Simulation summary

## TaWSe4, neutral vacancy on the Ta sublattice in a sheet, 36-atom supercell, elemental reference states
DFT (r2SCAN) results
defect formation energy: 5.6 eV

## monoclinic GeSi5C5Sn (#8), neutral vacancy on the Si sublattice (site 5 of 5), 36-atom supercell, elemental reference states
DFT (PBEsol) results
remark: doubtful
defect formation energy: -0.3 eV

## Hf3TiO8 (I-42m), neutral O vacancy (4-fold site), 24-atom cell, from the pure elements
MACE-MPA-0 (machine-learned potential) results
defect formation energy: 5.1 eV

## Tl2WCl6 (Fm-3m), neutral W vacancy, 36-atom cell, from the pure elements
r2SCAN+SOC results
defect formation energy: 0.5 eV

## hexagonal NbMoS2Se2 (#187), neutral vacancy on the Se sublattice, 24-atom supercell, elemental reference states
DFT (LDA) results
remark: doubtful: it includes the strain energy of another functional's geometry
defect formation energy: 3.2 eV

## GeSi5 (I-4m2), neutral Ge vacancy, 30-atom cell, Ge-rich
DFT (PBEsol) results
defect formation energy: 3.3 eV

## monoclinic ordered Al0.5Ga0.5As0.25P0.25Sb0.5 (#6), neutral vacancy on the Al sublattice (next to 1 As and 3 Sb), 32-atom supercell, elemental reference states
DFT (PBE) results
defect formation energy: 1.7 eV

## trigonal ordered HgS0.5Se0.5 (#156), neutral vacancy on the S sublattice, 36-atom supercell, elemental reference states
PET-MAD-S 1.6 (machine-learned potential) results
defect formation energy: 1.3 eV